Task: estimate the PBEsol result for Ti<sub>4</sub>AgAl<sub>3</sub> (Pmmm, No. 47).
Answer: electrical resistivity at 300 K 29.3 μΩ-cm